Calculated properties

Calculations on PSnSr in P4/nmm with r2SCAN+rVV10 yield a hyperbolic window width ΔE of 0.57 eV, a CIELAB chroma C*ab of 12, a CIE L* of 70, a redness (a*) of -3, a b* value of 11 and a lowest plasma energy ħω_p over all polarisations of 1.84 eV.

Calculations on InSrTl in P6_3mc with r²SCAN yield a hyperbolic window width ΔE of 0.00 eV, a CIELAB chroma C*ab of 3, a CIE L* of 87, a redness (a*) of -1, a b* value of 3 and a lowest plasma energy ħω_p over all polarisations of 1.54 eV.

With r2SCAN+rVV10, we obtain for Hg5O in P-3m1 a hyperbolic window width ΔE of 0.05 eV, a CIELAB chroma C*ab of 5, a CIE L* of 84, a redness (a*) of 3, a b* value of 4 and a lowest plasma energy ħω_p over all polarisations of 3.81 eV.

With r²SCAN, we obtain for CaNiAu2 in Cmcm a hyperbolic window width ΔE of 0.00 eV, a CIELAB chroma C*ab of 1, a CIE L* of 79, a redness (a*) of 1, a b* value of 1 and a lowest plasma energy ħω_p over all polarisations of 3.31 eV.

With r²SCAN, we obtain for Heusler Au2ZrIn in Fm-3m a hyperbolic window width ΔE of 0.00 eV, a CIELAB chroma C*ab of 3, a CIE L* of 81, a redness (a*) of 1, a b* value of 3 and a lowest plasma energy ħω_p over all polarisations of 5.30 eV.

With r²SCAN, we obtain for As2CaPt2Zr in P6_3/mmc a hyperbolic window width ΔE of 0.00 eV, a CIELAB chroma C*ab of 8, a CIE L* of 65, a redness (a*) of 2, a b* value of -8 and a lowest plasma energy ħω_p over all polarisations of 3.07 eV.

Calculations on KSc2Cu3P4 in P3m1 with r2SCAN+rVV10 yield a hyperbolic window width ΔE of 0.21 eV, a CIELAB chroma C*ab of 5, a CIE L* of 65, a redness (a*) of -2, a b* value of 4 and a lowest plasma energy ħω_p over all polarisations of 0.12 eV.

With r2SCAN+rVV10, we obtain for Ag2SbTe3 in P-3m1 a hyperbolic window width ΔE of 0.00 eV, a CIELAB chroma C*ab of 7, a CIE L* of 83, a redness (a*) of -2, a b* value of -7 and a lowest plasma energy ħω_p over all polarisations of 4.59 eV.

With r2SCAN+rVV10, we obtain for H6Na2NiTi in P4/mmm a hyperbolic window width ΔE of 0.32 eV, a CIELAB chroma C*ab of 14, a CIE L* of 64, a redness (a*) of 9, a b* value of 10 and a lowest plasma energy ħω_p over all polarisations of 1.93 eV.

With r²SCAN, we obtain for COs2SiY in Cmcm a hyperbolic window width ΔE of 0.00 eV, a CIELAB chroma C*ab of 3, a CIE L* of 74, a redness (a*) of 2, a b* value of 2 and a lowest plasma energy ħω_p over all polarisations of 2.46 eV.

Calculations on CReY in P4_2/mmc with r2SCAN+rVV10 yield a hyperbolic window width ΔE of 0.00 eV, a CIELAB chroma C*ab of 8, a CIE L* of 82, a redness (a*) of 2, a b* value of 7 and a lowest plasma energy ħω_p over all polarisations of 3.84 eV.

Calculations on In3Lu2Sn3 in R-3m with r2SCAN+rVV10 yield a hyperbolic window width ΔE of 0.00 eV, a CIELAB chroma C*ab of 3, a CIE L* of 88, a redness (a*) of 2, a b* value of 3 and a lowest plasma energy ħω_p over all polarisations of 6.76 eV.

With r²SCAN, we obtain for MgAuAl in Pnma a hyperbolic window width ΔE of 0.00 eV, a CIELAB chroma C*ab of 4, a CIE L* of 83, a redness (a*) of 4, a b* value of 2 and a lowest plasma energy ħω_p over all polarisations of 5.39 eV.

Calculations on BaZn2Al2 in I4/mmm with r²SCAN yield a hyperbolic window width ΔE of 0.00 eV, a CIELAB chroma C*ab of 4, a CIE L* of 80, a redness (a*) of -3, a b* value of 3 and a lowest plasma energy ħω_p over all polarisations of 4.47 eV.

Calculations on Lu2NiZn in Fm-3m with r²SCAN yield a hyperbolic window width ΔE of 0.00 eV, a CIELAB chroma C*ab of 8, a CIE L* of 67, a redness (a*) of 4, a b* value of -7 and a lowest plasma energy ħω_p over all polarisations of 4.75 eV.

Calculations on SeTeTi in P3m1 with r²SCAN yield a hyperbolic window width ΔE of 0.03 eV, a CIELAB chroma C*ab of 6, a CIE L* of 65, a redness (a*) of -4, a b* value of 4 and a lowest plasma energy ħω_p over all polarisations of 0.56 eV.

Calculations on NiYZn in P-62m with r²SCAN yield a hyperbolic window width ΔE of 0.00 eV, a CIELAB chroma C*ab of 2, a CIE L* of 79, a redness (a*) of 1, a b* value of -2 and a lowest plasma energy ħω_p over all polarisations of 3.20 eV.

With r²SCAN, we obtain for Ag2Li2Mg4Si3 in Immm a hyperbolic window width ΔE of 0.00 eV, a CIELAB chroma C*ab of 6, a CIE L* of 79, a redness (a*) of 2, a b* value of -5 and a lowest plasma energy ħω_p over all polarisations of 1.52 eV.

Calculations on Ni4P2Y in P4_2/mnm with r²SCAN yield a hyperbolic window width ΔE of 0.00 eV, a CIELAB chroma C*ab of 8, a CIE L* of 74, a redness (a*) of 3, a b* value of 8 and a lowest plasma energy ħω_p over all polarisations of 2.59 eV.

With r²SCAN, we obtain for CaGe2Rh2 in I4/mmm a hyperbolic window width ΔE of 0.00 eV, a CIELAB chroma C*ab of 7, a CIE L* of 74, a redness (a*) of 3, a b* value of 6 and a lowest plasma energy ħω_p over all polarisations of 3.83 eV.

With r2SCAN+rVV10, we obtain for HScSi in Cmcm a hyperbolic window width ΔE of 0.00 eV, a CIELAB chroma C*ab of 3, a CIE L* of 77, a redness (a*) of 0.00, a b* value of 3 and a lowest plasma energy ħω_p over all polarisations of 2.81 eV.

With r²SCAN, we obtain for Al2Ni3Si4 in P-3m1 a hyperbolic window width ΔE of 0.00 eV, a CIELAB chroma C*ab of 15, a CIE L* of 65, a redness (a*) of -1, a b* value of -15 and a lowest plasma energy ħω_p over all polarisations of 5.54 eV.

With r²SCAN, we obtain for Au3Cs in R-3m a hyperbolic window width ΔE of 1.24 eV, a CIELAB chroma C*ab of 4, a CIE L* of 74, a redness (a*) of 3, a b* value of 2 and a lowest plasma energy ħω_p over all polarisations of 2.16 eV.

Calculations on CaGa3 in Pm-3m with r²SCAN yield a hyperbolic window width ΔE of 0.00 eV, a CIELAB chroma C*ab of 1, a CIE L* of 93, a redness (a*) of 0.00, a b* value of 0.00 and a lowest plasma energy ħω_p over all polarisations of 7.71 eV.